{"formula": "K6Si2O7", "sg": "P21/c", "case": "Cl substituting for O (site 3 of 4), 1 in 14", "xc": "DFT-PBEsol", "substitution energy [eV]": 3.7}
{"formula": "InAlNSb", "sg": "R3m, rhombohedral", "case": "carbon-for-nitrogen substitution, 1 out of 7", "xc": "DFT (LDA)", "substitution energy [eV]": 2.0}
{"formula": "SrAlSi", "sg": "P-6m2, hexagonal", "case": "gallium-for-aluminum substitution, 1 out of 8", "xc": "DFT-PBEsol", "substitution energy [eV]": -0.2}
{"formula": "Cd4S3Se", "sg": "Pmm2", "case": "Mn substituting for Cd (next to 4 S), 1 in 16", "xc": "DFT-r2SCAN", "substitution energy [eV]": -0.6}
{"formula": "Pb4SSe3", "sg": "P4/mmm, tetragonal", "case": "arsenic-for-sulfur substitution, 1 out of 4", "xc": "DFT-PBE", "remark": "doubtful: it includes the strain energy of another functional's geometry", "substitution energy [eV]": 1.9}
{"formula": "MgZn5O6", "sg": "P31m, trigonal", "case": "chlorine-for-oxygen substitution (site 2 of 3), 1 out of 18", "xc": "SevenNet-0 (machine-learned potential)", "substitution energy [eV]": 1.9}
{"formula": "In2PAs", "sg": "C222, orthorhombic", "case": "sulfur-for-arsenic substitution, +1% biaxial strain in the (110) plane (cubic {100}), 1 in 8 substituted", "xc": "DFT-r2SCAN", "remark": "doubtful: it includes the strain energy of another functional's geometry", "substitution energy [eV]": -0.1}
{"formula": "Cd2HgZnTe4", "sg": "P3m1, trigonal", "case": "arsenic-for-tellurium substitution (next to 3 Hg and 1 Zn), 1 out of 16", "xc": "DFT (LDA)", "remark": "doubtful: it includes the strain energy of another functional's geometry", "substitution energy [eV]": 0.8}